First-principles data

compound  space group  functional  G [GPa]  Young modulus [GPa]  negative ratio of transverse to axial strain  theoretical density [g/cm³]  bulk modulus of elasticity [GPa]  A^U
TaW5Mo6  #71  r2SCAN  139  359  0.29  14.6  288  0.14
Sr4PtAu  #123  r2SCAN  8.5  23.3  0.37  5.87  31.0  9.5
BaIrZn2Ga  P4/mmm  r2SCAN  37.2  96.9  0.30  7.66  81.1  6.3
C9H12O5  #2  r2SCAN+rVV10  7.2  18.6  0.29  1.58  14.2  1.5
NdCoGe2  Cmcm  r2SCAN  52.7  134  0.27  7.82  98.4  0.19
NbRh4In3  #139  r2SCAN  73.1  194  0.32  10.8  183  0.36
La3CuSiS7  #173  r2SCAN  35.0  89.2  0.28  4.48  66.3  0.05
Ba2ScHO3  #107  r2SCAN  43.5  111  0.27  5.22  79.7  0.53
Y4Bi2PTe  P2/m  r2SCAN+rVV10  43.5  108  0.24  6.83  69.4  0.96
Sr2AuGa3Al4  #115  r2SCAN  35.4  90.0  0.27  5.44  65.1  0.04
La5CO4  #71  r2SCAN  64.4  164  0.28  7.16  122  0.26
orthorhombic HoMnO3  -  r2SCAN+U  80.0  209  0.31  7.93  178  0.24